First-principles data

calcite-type FeCO3
functional: RPBE
remark: of the electrons alone, at long wavelengths
refractive index: 2.12
birefringence: 0.381
experiment: refractive index = 1.79 (siderite, at 589 nm, mean of principal indices), size of the birefringence = 0.234 (siderite, at 589 nm)